DFT results

r2SCAN+rVV10 gives the etch step (*Ge)(*GeH)2Ge• + PF5(g) → (*Ge)(*GeH)2GeF + PF4(g) (the dangling bond taking F from PF5) on slab of Ge(110) whose top-layer atoms are each capped with one H (periodic slab with a lateral area of 1.36 nm²) (remark: this method missed its lab check on barriers; a state is metallic, and so sensitive to the k-mesh; semilocal DFT tends to lower or remove radicals' barriers) an energy barrier from the adsorbed reactants to the transition state of 0.78 eV and an overall reaction barrier, taken as the greatest climb from any state to a later one on the energy profile including desorption of 0.99 eV.
ωB97M-V//r2SCAN+rVV10 predicts that the reaction O-Co(C5H5)* + MeOH → O-Co(OMe)* + CpH (co-reactant's ligand exchange; following O-H* + CoCp2 → O-Co(C5H5)* + CpH; the grafted Co is bonded to one O and one OH of the surface) on low-cristobalite SiO₂(101) with 4.9 single silanol groups per square nanometre (1.63 nm² slab cell) (remark: r2SCAN+rVV10 missed its lab check on barriers; a spin crossing wasn't calculated; its electronic state is in doubt; the reference surface isn't in its lowest form; the reference surface relaxed to a lower form) has an activation barrier from the adsorbed state of 0.91 eV and an energetic span of the reaction path, desorption included (largest rise from any state to a later one) of 1.18 eV.